First-principles data

Task: estimate the r2SCAN+rVV10 result for the band of the rock of CH3 bonded to C (mixed with the C-O stretch of O bonded to Al and C; the 2nd highest in wavenumber of 3 such; one mode per cell) at the reacting site after the step O-SiMe3* + AlMe2(OiPr) → O-AlMe(OiPr)* + SiMe4 (earlier: SiMe3(NMe2) binds at O-H and loses NMe2 as HNMe2) on hydroxylated (101) face of α-cristobalite SiO2 with 4.9 OH nm⁻² present as single silanols (1.6 nm² cell) (remark: not checked against measurements; the product may have lower forms).
Answer: infrared intensity (per cell, field normal to the surface) 4.3 km/mol